crystal  space group  method  surface formation energy [J/m^2]
ZnRh4Si2(001) surface  C2/m  DFT (r2SCAN)  1.51